{"formula": "normal spinel magnesium aluminate", "case": "manganese in an interstitial position", "xc": "DD-RSH-CAM", "closest manganese–oxygen distance, charge state +5 [Å]": 1.88, "closest manganese–oxygen distance, charge state +4 [Å]": 1.89, "closest manganese–oxygen distance, charge state +3 [Å]": 1.89, "closest manganese–oxygen distance, charge state +2 [Å]": 1.92, "closest manganese–oxygen distance, charge state +1 [Å]": 1.94, "closest manganese–oxygen distance, charge state -1 [Å]": 1.96}
{"formula": "MgO", "sg": "Fm-3m", "case": "Hg on Mg's site, charge +2, spin 1, about Oh symmetry, nucleus: O with 5 Mg at 2.13 to 2.16 Å and 1 Hg at 2.15 Å, 2.15 Å from the atom with the most spin, mean of 6 alike", "xc": "HSE06", "isotropic part of the ¹⁷O hyperfine tensor [MHz]": -18.7, "anisotropic part b of the ¹⁷O hyperfine interaction (A∥ = a_iso + 2b) [MHz]": -21.1, "nuclear quadrupole coupling constant of ¹⁷O [MHz]": -7.26, "ηQ": 0.00, "N↑ − N↓ in the atom's Voronoi cell [electrons]": 0.243, "net s-electron spin within the atom's projector augmented-wave sphere [electrons]": 0.006}
{"formula": "third transition state in the aqueous cleavage of the Si-B bond of SiF3-BH3⁻ (a cluster model of boron-doped silicon) by HF", "case": "3 further explicit waters, etchant at 1 mol/L, associative path; at this point: Si-B breaks", "xc": "ωB97M-V/SMD//B3LYP-D4", "Wiberg bond order between the central Si and the leaving B": 0.19, "IAO partial charge of the central Si [e]": 2.05, "IAO charge q(B) of the leaving atom [e]": -0.34}
{"formula": "surface reaction Si₃H₈_ad → SiH₃SiHSiH₃_ad + H_ad on Si-terminated NbSi₂(101̄2) in the presence of 5.2 coadsorbed I per nm²", "case": "periodic surface cell of 1.53 square nanometres", "xc": "harmonic transition-state theory on r2SCAN+rVV10//rev-vdW-DF2", "remark": "the same calculation in rev-vdW-DF2 missed its lab check on clean surfaces' barriers; the surface itself rearranges; the layer rearranges into a higher form than its reference, and a lower one may exist", "300 °C reverse rate constant per site at unit coverages, log10(k/s⁻¹)": 5.7}
{"formula": "decomposition of surface-bound BHI₂ to surface-bound BHI and iodine adatom on Mo(110)", "xc": "rev-vdW-DF2", "remark": "not checked against measurements", "reaction energy E_rxn, non-interacting separate adsorbates [eV]": -3.26}
{"formula": "amorphous Ga2O3", "case": "reaction Ga-O + HCl → Ga-Cl + H-O of one molecule with one Ga-O bond, at one 2.01 Å bond picked as typical, with the attacked Ga bonded to 6 O, and the leaving O to 3 Ga at angles of 107° and 131° to the bond", "xc": "r2SCAN+rVV10", "remark": "a learned potential made the glass; the molecule falls apart with no barrier", "computed cell bandgap at the Γ point after the reaction [eV]": 2.57}
{"formula": "wurtzite beryllium oxide", "sg": "P6₃mc, #186", "case": "carbon in an interstitial position", "xc": "HSE06", "remark": "a lower state may be missing; this method missed its lab check on levels", "photoluminescence linewidth at 300 K for recombination of a valence-band hole with the defect in charge state -1 [eV]": 1.05}
{"formula": "free sheet of graphene", "case": "one impact of a neutral 25 eV Ar atom, incident along the normal, aimed at a point 0.1 Å from the middle of the widest gap between the top atoms, on a line that passes 1.32 Å from C at the top and 1.36 Å from C at the top, slab at 0 K, at the moment of the greatest force on the projectile", "xc": "r2SCAN molecular dynamics", "remark": "one trajectory, not a mean", "force felt by the impacting particle [eV/Å]": 26.5, "distance r from the incident particle to the nearest C atom [Å]": 1.92, "depth of the incident particle beneath the highest host atom (negative when above) [Å]": -1.13, "E_kin,proj [eV]": 6.49}
{"formula": "bare rutile TiO₂(110)", "case": "ordered monolayer of the carboxylic acid C19H38O2 (R-COOH → RCOO* + H*, R = octadecyl, H* on a surface anion)", "xc": "BEEF-vdW on rev-vdW-DF2 geometries", "remark": "this kind of calculation missed its lab check; sensitive to the slab's thickness; at one density or more, not every molecule is bonded to the surface; at one density or more, protons moved, so the layer isn't quite the equation's product", "optimal packing density among 2.61, 3.49 and 5.23 (lowest energy per molecule) [molecules/nm²]": 2.61}
{"formula": "amorphous oxide of In and Ga in the atomic ratio 3:1", "case": "In atom (with a share of the trapped electrons; neighbours O at 2.18, 2.22, 2.24 and 2.26 Å; nearest metal In at 2.94 Å; 1.61 Å from the defect) at an O vacancy (charge 0; the missing O was bonded to 3 In; nearest metals In at 1.6 Å, In at 1.8 Å, In at 2.3 Å, Ga at 3.6 Å and In at 3.8 Å)", "xc": "HSE06 ΔSCF on r2SCAN geometries", "remark": "not checked against measurements; a learned potential made the glass", "XPS chemical shift ΔEb of the In 3d level relative to its mean in the defect-free film [eV]": -0.26}
{"formula": "single Cr adatom on a WS₂ monolayer", "xc": "r2SCAN+rVV10", "nearest S neighbor distance in the transition-state geometry of the most favorable hop [Å]": 2.52, "zTS − z_top(clean) for the lowest-barrier hop [Å]": 1.96, "Bader partial charge at the lowest-barrier hop's transition state [e]": 0.49, "unsigned Hirshfeld spin moment of the adatom in the transition state for the easiest hop [Bohr magnetons]": 5.10}
{"formula": "tausonite (STO)", "case": "lithium substitutional on titanium, atoms exchanged with reservoirs of the pure elements", "xc": "HSE06", "remark": "a hybrid suits this metal reservoir poorly; not checked against measurements", "ΔHf (EF = E_VBM + Eg/2) [eV]": 6.97, "favored charge state for the Fermi level at the gap center [e]": -3, "defect formation energy ΔHD,q (q = -3, EF = EV) [eV]": 11.96}
{"formula": "gas-phase abstraction from Si(OCH₃)₄ by OH to form Si(OCH₂)(OCH₃)₃ and H₂O", "xc": "ωB97X-D3(BJ)", "length of the reacting C–H bond in the first reactant [Å]": 1.10, "first-reactant Mayer bond order for the C–H bond that undergoes reaction": 0.97, "Hirshfeld charge q(C) at the first reactant's reaction site [e]": -0.02}
{"formula": "β-phase Si₃N₄ (0001) surface functionalized with fluorine at 6.0 atoms/nm² and NH at 6.0 groups/nm²", "case": "etch step (*N)SiF3 + H(g) → *N• + SiHF3(g) (H• breaking the last Si-N back bond, from the Si side; once the site has reacted with 2 HF), lateral cell size: 1.50 nm²", "xc": "transition-state theory on HSE06-D3(BJ)//r2SCAN+rVV10 with a ωB97M-V cluster correction", "remark": "r2SCAN+rVV10 missed its lab check on barriers; a lower path may exist; semilocal DFT tends to lower or remove radicals' barriers", "base-10 logarithm of the reaction rate in s⁻¹ per unoccupied site, starting from the gaseous reactant at 1 Torr and 25 °C": -15.0, "base-10 logarithm of the reaction rate in s⁻¹ per unoccupied site, starting from the gaseous reactant at 1 Torr and 250 °C": -6.6, "base-10 logarithm of the reaction rate in s⁻¹ per unoccupied site, starting from the gaseous reactant at 1 Torr and 600 °C": -2.1}
{"formula": "reaction Ru(Me-amd)2(CO)2* → Ru(Me-amd)2(CO)* + CO* on Ru/Si-terminated CsCl-type RuSi(110)", "case": "Me-amd: N,N'-dimethylacetamidinate", "xc": "harmonic transition-state theory on rev-vdW-DF2", "remark": "this method missed its lab check on barriers; the barrier may be too low, as DFT didn't follow the whole path", "lg(k_fwd/s⁻¹) at 200 °C": 12.3, "lg(k_fwd/s⁻¹) at 300 °C": 12.3, "lg(k_fwd/s⁻¹) at 400 °C": 12.4, "300 °C reverse rate constant per site at unit coverages, log10(k/s⁻¹)": -7.7, "reactive sticking coefficient at 300 °C (log10)": 0.0}
{"formula": "C–H bond scission in C5H6* to give C5H5* and H* on Ir(100)", "xc": "rev-vdW-DF2", "remark": "not checked against measurements", "reaction energy E_rxn, non-interacting separate adsorbates [eV]": -0.71}